Compound	Symmetry	Theory	Remark	Relative total energy (P63/mmc phase taken as zero) [meV per atom]
zinc-blende boron nitride	-	GFN1-xTB (tight binding)	-	-116.0
hafnium(III) nitride	P63mc	RPBE	doubtful: it includes the strain energy of another functional's geometry	381.2